{"compound": "Cs2H2F", "space_group": "#12", "method": "HSE", "calculated Eg^dir [eV]": 3.55, "bandgap calculated with spin–orbit coupling (SOC) [eV]": 3.29}
{"compound": "K2PuNb3O12", "space_group": "#166", "method": "HSE", "calculated Eg^dir [eV]": 2.48}
{"compound": "α-As2Se3", "method": "HSE", "calculated Eg^dir [eV]": 2.24, "bandgap calculated with spin–orbit coupling (SOC) [eV]": 1.99, "expt.": "band gap 2.1 eV (crystalline); As2Se3 (phase not stated): smallest direct gap 2.2 eV (single crystal, optical absorption and photoconduction)"}
{"compound": "Ca2NiMnCm2O8", "space_group": "Cm", "method": "HSE", "calculated Eg^dir [eV]": 2.84, "bandgap calculated with spin–orbit coupling (SOC) [eV]": 2.64}
{"compound": "CsAg2BrCl2", "space_group": "P21/m", "method": "HSE", "calculated Eg^dir [eV]": 3.30, "bandgap calculated with spin–orbit coupling (SOC) [eV]": 3.26}
{"compound": "ScPaS4", "space_group": "#12", "method": "r2SCAN+rVV10", "calculated Eg^dir [eV]": 1.50, "bandgap calculated with spin–orbit coupling (SOC) [eV]": 1.38}
{"compound": "TlHgF6", "space_group": "#2", "method": "HSE", "calculated Eg^dir [eV]": 2.02, "bandgap calculated with spin–orbit coupling (SOC) [eV]": 1.93}
{"compound": "C10H12AgN5O3", "space_group": "C2/c", "method": "HSE", "calculated Eg^dir [eV]": 3.97, "bandgap calculated with spin–orbit coupling (SOC) [eV]": 3.96}